compound  space group  theory  ΔE<sub>f</sub> [eV/atom]
O12 Pb1 Pu3 Rb2  P-1  r²SCAN+U  -2.29
Fe8 Ti1 W3  P3m1  r²SCAN  0.08
Ba1 Cu1 Ge2  Cmcm  r²SCAN  -0.42
Au1 S1 Sb3  P2<sub>1</sub>/m  r²SCAN+rVV10  -0.03